Simulation summary

formula  space group  system  functional  remark  enthalpy relative to the P42/mnm structure [meV/atom]
tetragonal CSe$_{2}$  P4$_{2}$/mnm  2 GPa, relaxed from the P41212 structure  GGA-PBEsol  doubtful: it includes the strain energy of another functional's geometry  -2.20